Computed values

r2SCAN gives W<sub>2</sub>O<sub>5</sub> (tungsten pentoxide) in C2/c, #15 a crystal density of 9.10 g/cm³, a formation energy ΔE<sub>cp</sub> relative to the most competing phases of 71 meV atom⁻¹, a cohesive energy (E<sub>coh</sub>) of 6.48 eV/atom and a DOS(E<sub>F</sub>) of 0.38 per eV per atom.
HSE06 + SOC predicts that In<sub>0.1875</sub>Ga<sub>0.8125</sub>As<sub>0.6875</sub>Sb<sub>0.3125</sub>/In<sub>0.625</sub>Al<sub>0.375</sub>As (substrate: InP(001)) has a conduction band offset ΔE<sub>c</sub> (positive if lower in the first layer) of 0.136 eV, a valence band offset ΔE<sub>v</sub> (positive if lower in the second layer) of 0.444 eV, a calculated band gap E<sub>g</sub> of the first layer of 0.569 eV and a calculated band gap E<sub>g</sub> of the second layer of 1.15 eV.
r2SCAN+rVV10 with HSE06 band edges gives WTeSe on ZrS2 (remark: this method failed a lab check: barrier for holes) a valence band offset ΔE<sub>v</sub> (positive if lower in the top layer) of -1.49 eV.
r2SCAN+rVV10 with HSE06 band edges gives the cubic NaCl(100)/NaCl-type KI(100) heterointerface a valence band offset ΔE<sub>v</sub> (positive if lower in the substrate) of -1.74 eV and a conduction band offset ΔE<sub>c</sub> (positive if lower in the substrate) of 0.235 eV.
r2SCAN+rVV10 predicts that the fcc Cu(110)/t-HfO<sub>2</sub>(100) interface, lattice match 2 has a minimum interfacial distance of 1.98 Å and an interfacial dipole shift of 1.54 eV.
r2SCAN+rVV10 predicts that Pm-3m LaZn(110) on F-43m BP(110) (remark: this method failed a lab check: work of separation) has a W<sub>sep</sub> of 2.39 J m-2.
r2SCAN gives YRh6Ge4 in P-6m2 a crystal density of 9.80 g/cm³, a formation energy ΔE<sub>cp</sub> relative to the most competing phases of -37 meV atom⁻¹, a cohesive energy (E<sub>coh</sub>) of 5.53 eV/atom and a DOS(E<sub>F</sub>) of 0.35 per eV per atom.
r2SCAN+rVV10 predicts that the tetragonal Y<sub>2</sub>BiO<sub>2</sub>(001)/cubic BaSnO<sub>3</sub>(100) interface has a minimum interfacial distance of 2.29 Å and an interfacial dipole shift of 1.33 eV.
r2SCAN+rVV10 with HSE06 band edges gives the trigonal HfTe<sub>2</sub>(0001)/B3 BeTe(111)B interface, lattice match 2 (remark: this method failed a lab check: a barrier's change between two metals on one substrate) a Schottky barrier to the conduction band of 2.42 eV and a Schottky barrier to the valence band of -0.0320 eV.
r2SCAN+rVV10 with HSE06 band edges gives the orthorhombic CoB(001)/orthorhombic Zn<sub>2</sub>SnO<sub>4</sub>(011) [spinel (111)] interface, lattice match 2 (remark: this method failed a lab check: a barrier's change between two metals on one substrate) a Schottky barrier to the conduction band of 0.259 eV and a Schottky barrier to the valence band of 2.56 eV.
r2SCAN+rVV10 predicts that Pm-3m KMgF3(100) on Pm-3m KZnF3(100) has a W<sub>sep</sub> of 1.41 J m-2, a minimum interfacial distance of 1.96 Å and an interfacial dipole shift of 1.11 eV.
HSE06 + SOC gives Al<sub>0.1875</sub>Ga<sub>0.8125</sub>N/Al<sub>0.875</sub>Ga<sub>0.125</sub>N (substrate: Al<sub>0.1875</sub>Ga<sub>0.8125</sub>N(0001)) (remark: this method failed a lab check: barrier for holes) a valence band offset ΔE<sub>v</sub> (positive if lower in the second layer) of 0.389 eV.
r2SCAN predicts that Zn<sub>8</sub>TeSe<sub>2</sub>S<sub>5</sub> in I-4, #82 has a crystal density of 4.71 g/cm³ and a cohesive energy (E<sub>coh</sub>) of 2.99 eV/atom.
r2SCAN+rVV10 predicts that the trigonal Ag<sub>2</sub>F(10-10)/hexagonal InN(10-10) interface, lattice match 2 has a minimum interfacial distance of 2.11 Å and an interfacial dipole shift of 0.383 eV.
r2SCAN+rVV10 with HSE06 band edges predicts that the SnSe(100) [Pnma]/rhombohedral TlErS<sub>2</sub>(0001) heterointerface (remark: 4f levels left out) has a valence band offset ΔE<sub>v</sub> (positive if lower in the substrate) of -0.535 eV and a conduction band offset ΔE<sub>c</sub> (positive if lower in the substrate) of -1.36 eV.
r2SCAN+rVV10 gives the cubic VN(100)/TiAl3-type NbGa<sub>3</sub>(001) interface a W<sub>sep</sub> of 1.91 J m-2, a minimum interfacial distance of 2.20 Å and a contact potential difference Φ(film) − Φ(substrate) of -0.833 eV.